Simulation summary

## 3C-SiC (F-43m) with Tl on 1.56% of the C sites (7.6×10²⁰ cm⁻³), periodic array of neutral dopants, at the undoped r2SCAN lattice, no spin-orbit coupling
TASK on r²SCAN geometries results
remark: not checked against measurements
Tl character at the bottom of the conduction band: 2.2 %
CBM exchange splitting ΔEex (minority − majority): 0.008 eV